Calculated properties

| Crystal | Case | Functional | Remark | Result |
|---|---|---|---|---|
| amorphous Ga2O3 | O vacancy holding one H (charge 0; as H on metal; the missing O was bonded to 3 Ga; nearest metals Ga at 1.5 Å, Ga at 2.0 Å, Ga at 3.0 Å, Ga at 3.2 Å and Ga at 3.3 Å) | HSE06 | not checked against measurements; a learned potential made the glass | energy relative to the average of the two neighboring charge states (positive if this form is never stable) 1.11 eV |
| amorphous oxide with a metal composition of In:Ga:Zn = 2:1:1 | interstitial H (charge 0; as H on metal; nearest metals Zn at 1.7 Å, In at 2.5 Å, Ga at 2.6 Å, In at 2.7 Å and In at 2.7 Å) | HSE06 | not checked against measurements; a learned potential made the glass | ΔE vs. mean of neighbouring charge states (positive if this form is never stable, hydride at -1 only) 2.38 eV |
| a-Ga-Zn-O (cation ratio Ga:Zn = 1:1) | O vacancy holding one H (charge 0; as H on metal; the missing O was bonded to 1 Ga and 2 Zn; nearest metals Zn at 1.6 Å, Ga at 1.9 Å, Zn at 1.9 Å, Ga at 3.3 Å and Ga at 3.4 Å) | HSE06 | not checked against measurements; a learned potential made the glass | energy relative to the average of the two neighboring charge states (positive if this form is never stable) 0.65 eV |